Calculated properties

Within r2SCAN, ordered Hf0.5Zr0.5PS [Imm2] is found to have an interband ε2 (0.5 eV) of 16, an interband ε2 (0.75 eV) of 9.0, an interband ε2 (1 eV) of 6.8, an interband ε2 (1.25 eV) of 4.9, an interband ε2 (1.5 eV) of 4.1 and an interband ε2 (2 eV) of 4.2.
Within r2SCAN, Ti4FePt5 [P4/mmm] is found to have an interband ε2 (3 eV) of 16 and an interband ε2 (5 eV) of 11.
CaZnBi [C2/m] was studied in r²SCAN+rVV10, where its interband ε2 (0.5 eV) equals 1.6, its interband ε2 (0.75 eV) equals 3.2, its interband ε2 (1 eV) equals 4.2, its interband ε2 (1.25 eV) equals 8.5, its interband ε2 (1.5 eV) equals 13 and its interband ε2 (2 eV) equals 18.
ordered Ta0.5Nb0.5Pt7 [P4/mmm] was studied in r2SCAN, where its interband ε2 (3 eV) equals 20 and its interband ε2 (5 eV) equals 7.3.
ScMgCu4Zn2 [P4/mmm] was studied in r2SCAN, where its interband ε2 (3 eV) equals 10 and its interband ε2 (5 eV) equals 7.0.
Within r²SCAN+rVV10, SrCaPdAl [R3m] is found to have an interband ε2 (0.5 eV) of 66, an interband ε2 (0.75 eV) of 19, an interband ε2 (1 eV) of 12, an interband ε2 (1.25 eV) of 16, an interband ε2 (1.5 eV) of 9.8 and an interband ε2 (2 eV) of 4.2.
YZr3Al8 [P3m1] was studied in r2SCAN, where its interband ε2 (3 eV) equals 20 and its interband ε2 (5 eV) equals 11.
LaGaSi [P3m1] was studied in r2SCAN, where its interband ε2 (3 eV) equals 15 and its interband ε2 (5 eV) equals 7.3.